Calculated properties

1. InP (F-43m) with Pb on 6.25% of the In sites (1.2×10²¹ cm⁻³), periodic array of neutral dopants, at the undoped r2SCAN+rVV10 lattice, no spin-orbit coupling: TASK on r²SCAN geometries (remark: not checked against measurements; its carriers are neither clearly free nor bound) calculated mean energy of the minority-spin Pb s level in the gap (above the valence band edge) 1.58 eV, calculated bottom of the minority-spin Pb s level in the gap (above the valence band edge) 1.32 eV, calculated top of the minority-spin Pb s level in the gap (above the valence band edge) 1.66 eV, filling of the minority-spin Pb s level in the gap 1 %, share on Pb of the minority-spin Pb s level in the gap 28 %